Computed values

formula & system & method & remark & isotropic hyperfine parameter a for ²⁷Al [MHz] & ²⁷Al anisotropic hyperfine constant b (A∥ = a + 2b) [MHz] \\
\hline
corundum (aluminium oxide) & complex formed by a vacant aluminum site and aluminum-site yttrium, charge 0, spin 1/2, about C1 symmetry, nucleus: Al with 6 O at 1.83 to 1.98 Å, 1.98 Å from the atom with the most spin & DD-PBE0 on HSE06 geometries & a lower, rearranged state exists; the isotropic part lacks core polarization & -12.3 & 1.06 \\